formula  symmetry  case  theory  result
chalcopyrite CuBSe₂  I4̄2d  biaxially strained by +1% in the (100) plane  r2SCANh  energy at which optical absorption first reaches 10 per micrometre 3.224 eV; spectral reflectance at 589 nm 26.22 %; refractive index n (λ = 589 nm) 3.099; extinction coefficient at 589 nm 0.000; refractive index n (λ = 193 nm) 2.777; extinction coefficient at 193 nm 1.421
TiCr₂AlC₂  P6₃/mmc  [0001] axis strained by +2%, remaining dimensions unchanged  hybrid DFT (HSE06)  theoretical band gap 0.0 eV
Sn3Si4Ge7  R3m  R3m order with 14% unlike pairs  AM05  volume per atom 25 Å³/atom
ordered In₀.₄Ga₀.₆P₀.₈Sb₀.₂  Cm  [010] axis strained by +2.4%, remaining dimensions unchanged  GAM  theoretical band gap 0.9 eV
CdCN₂  R3̄m  -  vdW-DF3-opt1  electron effective mass m* 0.68 m_0
ZrNiGe  Pnma  uniaxial strain ε = +3% along [100]  DFT-PBEsol  volume per atom 15 Å³/atom
LaH₂I  R3̄m  -  DFT (LDA)  hole effective mass (harmonic mean over directions) 1.054 m_0
SrCa₂In₄O₉  R32  -  DFT-PBEsol  electron effective mass m* 0.31 m_0
Zr₂NbB₄  Immm  -  PET-MAD-S 1.6 (machine-learned potential)  ΔE_f -0.9 eV per atom
Sr₂MoO₅  I4mm  -  DFT (r2SCAN)  hole effective mass (harmonic mean over directions) 3.837 m_0
SbGa₃Se₄Te₂  Cm  -  PET-OMAD-S+D3(BJ) (machine-learned potential)  volume per atom 26 Å³/atom
BaLaMn2S5  P4/mmm  -1.5% biaxial strain in the (001) plane  PBEsol+SOC  theoretical band gap 0.0 eV
CuPdCo₂O₄  P2/m  -  DFT-PBEsol  ΔE_f -0.9 eV per atom
C27H22N2O  P-1  at 1 GPa  DFT (LDA)  electron effective mass m* 2.14 m_0
C₃H₂₀N₄Se₁₀  Fmm2  -  r2SCAN+rVV10  electron effective mass m* 0.99 m_0
ordered Ta₀.₂₅Nb₀.₇₅As₀.₅P₀.₅  Cm  biaxially strained by +1.5% in the (001) plane  HSEsol  theoretical band gap 0.0 eV